Q: What does r2SCAN give for HfZrNi₂GaSb [Fdd2]?
A: The hole mass (harmonic mean over directions) is 0.621 m_e and the energy of mixing from Zr2Ni2GaSb and Hf2Ni2GaSb in the I-42d structure is 0.601 meV/atom.

Q: What does mTASK give for BrCl [Cmcm]?
A: The hole mass (harmonic mean over directions) is 1.714 m_e.